Simulation summary

crystal	case	theory	remark	ligand-uptake reaction energy [eV]
uncovered monoclinic HfO₂ (1̄11)	reaction Hf(dmae)* + Hdmae(g) → Hf(dmae)2* + H* (on O) (dmae = 2-dimethylaminoethoxide) at a top Hf atom (originally bonded to 6 O), 1.31 nm² surface cell	HSE06-D3(BJ)//r2SCAN+rVV10	not checked against measurements; a state may be metastable; crowded by its periodic images	-2.27